Computed values

dissociation of adsorbed AlH3Cl into adsorbed AlH2Cl and H on Ir(111); r2SCAN+rVV10//rev-vdW-DF2 (remark: this method puts whole depositions too far uphill; a bond is so stretched that an adsorbate may be little more than its pieces); reaction energy (each species adsorbed separately): 0.07 eV
gas-phase reaction HfCp2Cl2 + SiH(OSiH3)3 → Hf(Si(OSiH3)3)CpCl2 + CpH, second reactant: a molecular model of a hydride; surface modeled: silica; ωB97M-V//ωB97X-D3(BJ) (remark: not checked against measurements); reaction enthalpy at 298 K: 180.6 kJ/mol; Gibbs energy of reaction at 100 °C and 1 bar: 174.9 kJ/mol; Gibbs energy of reaction at 200 °C and 1 bar: 174.6 kJ/mol; Gibbs energy of reaction at 300 °C and 1 bar: 174.5 kJ/mol; Gibbs energy of reaction at 400 °C and 1 bar: 174.6 kJ/mol
monoclinic (P21/c) HfO2 with Al on 12.5% of the cation sites and compensating vacancies on 3.12% of the O sites, with the dopants filling adjacent cation planes in turn, normal to the polar phase's a axis, stress-free, Hf28Al4O62 cell; DFT-LDA (remark: not checked against measurements); mean optical permittivity: 4.77
amorphous TiO2 with 4.1 OH per nm², reaction O-H* + Ru(EtCp)2 → O-Ru(EtCp)* + EtCpH (Ru(EtCp)2 = bis(ethylcyclopentadienyl)ruthenium) at a full inhibitor layer of pyridine (bound by pyridine + H* → C5H6N*; 1.4 per nm²), 1.46 nm² cell; HSE06-D3(BJ)//r2SCAN+rVV10 (remark: not checked against measurements; one patch of a glass that a learned potential made; the reference layer relaxed to a lower form); transition-state energy (relative to the separated reactants): 1.53 eV; activation barrier (from the adsorbed state): 2.66 eV; shift of the transition-state energy by the inhibitor (inhibited less uninhibited surface, each at its best site): 1.19 eV; reaction energy (from the separated reactants to the adsorbed products): 0.84 eV; reaction energy (from the separated reactants to the separated products): 1.62 eV
Y_i in amorphous Si4O5N2, charge +1, Fermi level at mid-gap, mean over cells' lowest sites; r2SCAN meta-GGA (remark: not checked against measurements; a learned potential made the glass); solution energy (against bulk Y): -2.13 eV; solution energy (against a free Y atom): -6.24 eV
BuNH2 adsorbed on bare TiN(100), coverage 0.86 per nm², intact; vdW-DF2; shortest bond from adsorbate N to surface Ti: 2.38 Å
AlMe3-adsorbed Ge(110) slab with one H atom on each top Ge atom, coverage 0.74 per nm², intact; r2SCAN+rVV10; net Bader charge on the adsorbate: -0.01 e; vacuum level shift on adsorption: 0.29 eV
amorphous In-Zn oxide (In:Zn = 1:3), O atom (bonded to 1 In and 3 Zn; 3.19 Å from the defect) at an O vacancy holding one H (charge +1; as H on metal; the missing O was bonded to 2 In and 2 Zn; nearest metals In at 2.1 Å, Zn at 2.2 Å, In at 2.5 Å, Zn at 2.7 Å and Zn at 2.7 Å); r2SCAN meta-GGA (remark: such values missed their lab check; a learned potential made the glass); quadrupole coupling C_Q of ¹⁷O: -1.04 MHz; field-gradient asymmetry η: 0.42
gaseous InMe(OSiMe3)⁻, anion of: methyl(trimethylsiloxo)indium; ωB97M-V//ωB97X-D3(BJ); ground-state spin multiplicity: 1
alpha-quartz SiO2 (P3221), vacancy of Si next to interstitial Li, charge -2, spin 1/2, about C1 symmetry, nucleus: O with 1 Si at 1.59 Å and 1 Li at 1.86 Å, 2.32 Å from the atom with the most spin; r2SCAN on HSE06 geometries (remark: HSE06, which gave the structure, may spread the hole too far; in a test radical the isotropic part was over 25% off the all-electron value); isotropic ¹⁷O hyperfine coupling a: -104 MHz; axial ¹⁷O hyperfine coupling b (A∥ = a + 2b): -55.7 MHz
bare Cu(110) surface, full inhibitor layer of butanethiol (bound by BuSH → C4H9S* + ½ H2), 1.08 nm² cell, 5.6 molecules per nm²; r2SCAN+rVV10; mean length of the S-Cu bonds to the surface: 2.29 Å; mean Bader charge of a molecule's largest adsorbed fragment: -0.40 e; change in the cell's dipole moment from the uninhibited surface (positive if its positive end points outward): 0.63 e Å
rhodium thermal ALD on the Rh(111) surface by alternating RhF6 and CH3CH2OH pulses, doses: 10 Pa for 2 s then 100 Pa for 10 s, with 5 s purges; a mean-field microkinetic model on optB88-vdW//rev-vdW-DF2 (worse than guessing on published processes) (remark: this model missed its lab check; saturation is unsure, as dense layers rebuild the surface; near this end, may be a numerical spike; near this end, the outcome rests on a by-product's vapour pressure, which is very unsure); lowest temperature of the ALD window (scanned from 50 to 400 °C): 175 °C; highest temperature of the ALD window (scanned from 50 to 400 °C): 175 °C
cobalt aluminide (CoAl) (Pm-3m, No. 221), freestanding 1.2-nm-thick (110)-oriented thin film, 6 atomic layers, with 8.9 H atoms/nm² adsorbed in an ordered layer on the top face, 300 K, current along [001]; DFT (PBEsol) (remark: not checked against measurements); ballistic conductance per width: 8.40 G₀/nm; ballistic conductance per cross-sectional area: 0.543 ×10¹⁵ S/m²; ratio to the bulk's ballistic conductance per area: 1.12; ratio to the bulk's conductivity (at the same constant relaxation time): 0.877; ratio to the clean film's ballistic conductance (along the same crystal direction): 0.811
In3AlAs4 (P-43m, No. 215), C-for-In substitution, an ordered alloy; DD-RSH-CAM (remark: this method missed its lab check); highest stable charge: 1 e; lowest stable charge: 0.00 e
hexagonal boron nitride, B vacancy defect, at the measured lattice, charge -2, spin 1/2, about Cs symmetry, nucleus: N with 3 B at 1.44 to 1.49 Å, 2.47 Å from the atom with the most spin, mean of 2 alike; PBEsol on HSE06 geometries; isotropic ¹⁴N hyperfine coupling a: 8.65 MHz; axial ¹⁴N hyperfine coupling b (A∥ = a + 2b): 1.40 MHz; quadrupole coupling eQVzz/h of ¹⁴N: 0.05 MHz; net spin on the atom (in its Voronoi cell): 0.023 electrons
O vacancy holding one H in amorphous In-Zn oxide (In:Zn = 1:1); r2SCAN meta-GGA (remark: a learned potential made the glass; not checked against measurements; the RPA puts such levels lower in energy; leaves out sites that trap nothing; some of its traps are shallow in r2SCAN, and may ionise in a larger cell); standard deviation over sites of the transition level (+1/-1): 0.34 eV; standard deviation over sites of the transition level (+1/-1, after any downhill hop at each charge): 0.23 eV
gaseous Ni(vtms)(CO)3, vtms: vinyltrimethylsilane; PBE0-D3(BJ); dipole moment: 2.01 D; HOMO energy: -6.99 eV; computed HOMO-LUMO gap: 6.02 eV; zero-point energy: 471.8 kJ/mol; standard entropy at 298 K: 572 J/(mol K); harmonic wavenumber of the strongest infrared band: 2119 cm-1
the reaction Si3H8* → SiH3SiH2SiH2* + H* on Si-terminated CoSi2(111) precovered with 16.1 Si per nm², 1.12 nm² cell; RPBE//rev-vdW-DF2 (remark: the reactant is unbound in this method, so this means little); activation barrier from the adsorbed reactant: 0.72 eV
a-InGaZnO4, O atom (bonded to 2 In and 1 Ga; to 2 In, 1 Ga and 1 Zn without the defect; 2.52 Å from the defect) at an O vacancy holding one H (charge -1; as H on metal; the missing O was bonded to 2 Ga and 1 Zn; nearest metals In at 2.0 Å, In at 2.1 Å, In at 2.4 Å, Ga at 2.8 Å and Ga at 3.5 Å); LAK on r2SCAN geometries (remark: such values missed their lab check; a learned potential made the glass; it may ionize in a larger cell; metals trap two of the electrons, and in HSE06 such forms are almost never as stable as charge +1); quadrupole coupling C_Q of ¹⁷O: 5.11 MHz
amorphous SiC:H with a hydrogen content of 42 at.% (simulation cell Si40C44H60), reaction Si-C + H2 → Si-H + H-C of one molecule with one Si-C bond, at one 1.94 Å bond picked for a low transition state, with the attacked Si bonded to 3 C and 1 Si, and the leaving C to 1 H and 3 Si at angles of 105°, 111° and 112° to the bond; r2SCAN+rVV10 (remark: not checked against measurements; the glass is a bond-switching model); energy of the molecule beside the bond before it reacts (relative to the free gas and the empty glass): 0.74 eV
gas-phase reaction [Mg(NH2)2]2 → 2 Mg(NH2)2; a collision-limit estimate on ωB97M(2)//PBE0-D3(BJ) (remark: not checked against measurements); log10 of an upper bound on the high-pressure rate constant in s⁻¹ (200 °C): -9.1; log10 of an upper bound on the high-pressure rate constant in s⁻¹ (300 °C): -4.2; log10 of an upper bound on the high-pressure rate constant in s⁻¹ (400 °C): -0.8
elementary step CH3C(CH)CH3* + * → CH3C(C)CH3* + H* on Al3Ti(110) with Al termination; optB88-vdW//rev-vdW-DF2 (remark: not checked against measurements); reaction energy (each species adsorbed separately): 0.12 eV
one H2 molecule on free-standing monolayer 1H-MoS2 with two S vacancies, one in each face and as close as they can be, at the transition state for passing through; r2SCAN+rVV10 (remark: the gas bonds to the opening on its way, and may stay there; the molecule splits and forms again on the way; the molecule can also react with the sheet); widening of the opening (mean in-plane move of the nearest atoms away from the guest): 0.04 Å; largest displacement of an atom of the sheet: 0.21 Å; deformation energy of the sheet: 0.29 eV; net spin moment: 0.00 μB
silicon-I, interstitial N; r2SCAN meta-GGA; distance from the N atom to its nearest neighbour, Si (charge 0): 1.72 Å; distance from the N atom to its nearest neighbour, Si (charge -1): 1.67 Å